Simulation summary

At the r²SCAN molecular dynamics level, the recoil ejection of Mg from the surface of initially bare MgO(100), then modified (O replaced by 2 F: 5.7 per nm²) (kick along the outward normal to the Mg atom, which has 3 Mg-O and 2 Mg-F bonds to the surface and lies 2.27 Å below the highest atom, 1.41 nm² cell at 0 K) (remark: not checked against measurements; from the kinematics of one elastic head-on hit from behind, so not a sputtering threshold) shows a minimum incident He ion energy to reach the recoil threshold of 27.9 eV, a minimum incident Ne ion energy to reach the recoil threshold of 13.7 eV, a minimum incident Ar ion energy to reach the recoil threshold of 14.4 eV, a minimum incident Kr ion energy to reach the recoil threshold of 19.4 eV, a minimum incident Xe ion energy to reach the recoil threshold of 25.7 eV and a critical electron-beam energy for recoil ejection of 133 keV.

At the r²SCAN molecular dynamics level, the recoil ejection of O from the surface of rearranged form of amorphous Al2O3 with F (kick along the outward normal to the O atom, which has 3 O-Al bonds to the surface and lies 1.41 Å below the highest atom, 1.11 nm² cell at 0 K) (remark: not checked against measurements; a learned potential made the glass; from the kinematics of one elastic head-on hit from behind, so not a sputtering threshold) shows a minimum incident He ion energy to reach the recoil threshold of 19.4 eV, a minimum incident Ne ion energy to reach the recoil threshold of 12.6 eV, a minimum incident Ar ion energy to reach the recoil threshold of 15.2 eV, a minimum incident Kr ion energy to reach the recoil threshold of 23.0 eV, a minimum incident Xe ion energy to reach the recoil threshold of 32.0 eV and a critical electron-beam energy for recoil ejection of 83.6 keV.